Computed values

- CrFeCo2N4 (Cm), -1.5% isotropic strain within the (001) plane: DFT-PBEsol mean density of states in a window of roughly ±0.2 eV centred on EF 0.709 states/eV per atom, strain-induced change in total energy 3.343 meV atom⁻¹, average in-plane stress (σxx + σyy)/2 (tensile > 0) -3.606 GPa